Calculated properties

PBEsol gives RuMoWTiO₈ (#6) an average distance from the Ru site to its 6 nearest neighbors of 2.011 Å. PBE gives RuPtPd₂Si₄ (#6) an average distance from the Ru site to its 6 nearest neighbors of 2.459 Å. LDA gives HfRuV₂S₈ (#10) an average distance from the Ru site to its 6 nearest neighbors of 2.325 Å. PBEsol predicts that VRu₂NbO₈ (#6) has an average distance from the Ru site to its 6 nearest neighbors of 1.977 Å. PBEsol predicts that Pd₂RuPtGe₄ (#6) has an average distance from the Ru site to its 6 nearest neighbors of 2.495 Å. PBEsol gives Sr₂RuBiO₆ (#225) (remark: not the ground state; doubtful) an average distance from the Ru site to its 6 nearest neighbors of 1.936 Å.